Ge incorporated on the N sublattice in Al1 N1 (lowest formation energy configuration for each q) was studied in HSE06 (remark: not checked against measurements), where its charge-state transition level (+1/0) referenced to the VBM equals 2.33 eV, its shift per unit pressure of the (+1/0) defect level measured from the valence band edge, E_T − E_V equals 9 meV/GPa and its rate of change with pressure of E_C − E_T for the (+1/0) level equals 35 meV/GPa.
layered hexagonal (held flat) Al0.67Sc0.33N with B on 16.7% of the cation sites (clamped to the wurtzite phase's (0001) plane at +3% biaxial strain, one quasi-random Al24Sc16B8N48 cell) was studied in r2SCAN (remark: not checked against measurements), where its cell length a equals 3.317 Å and its lattice constant c equals 4.630 Å.
the gas-phase dissociative ionization e⁻ + BCl(NEt2) → BCl⁺ + NEt2 + 2 e⁻ was studied in CCSD(T)//ωB97X-D3(BJ) (remark: not checked against measurements), where its thermochemical reaction threshold ΔE(0 K) equals 13.54 eV.
(Li, B) co-doped layered hexagonal ZnO with 16.7% Li and 16.7% B on the cation sites, layers held flat (unstressed, disorder represented by a single Zn32Li8B8O48 quasirandom cell) was studied in LDA (remark: the same calculation in HSE06 missed its lab check), where its calculated electronic band gap (counting any defect levels) equals 1.3 eV.
Within r2SCAN+rVV10, HI/Ru(0001), clean surface (undissociated, 0.99 molecules/nm²) (remark: at best metastable, as a reacted form is lower in r2SCAN+rVV10) is found to have an adsorbate net charge from Bader analysis of 0.11 e and a change in surface work function due to the adsorbate of -0.66 eV.
Within rev-vdW-DF2//r2SCAN+rVV10, the etch step *OH + *OH → *O + H2O(g) (H2O forming from OH and a neighbouring OH; once the site has reacted with 2 HCl) on clean α-Al2O3(0001) (lateral cell area of 1.37 nm²) (remark: not checked against measurements; other bonds change too; the initial surface may have a lower form) is found to have a reaction energy to separated products at the most favorable site found of 2.44 eV.
Within RPBE on r2SCAN geometries, Cu incorporated on the N sublattice in N3 Ta4 [I4/mmm] (ordered alloy, most stable of the symmetry-inequivalent sites) (remark: not checked against measurements) is found to have a defect formation energy of dissolved Cu, chemical potentials set by bulk Cu and N2 of 4.96 eV.
An O atom (bonded to 1 In and 2 Zn; 1.65 Å from the defect) at interstitial H (charge +1; as a hydroxyl; nearest metals Zn at 2.2 Å, In at 2.5 Å, In at 2.5 Å, Zn at 2.7 Å and In at 2.8 Å) in amorphous In-Zn oxide (In:Zn = 5:1) was studied in HSE06 on r2SCAN geometries (remark: such values missed their lab check; a learned potential made the glass), where its C_Q (e²qQ/h) of ¹⁷O equals -3.94 MHz.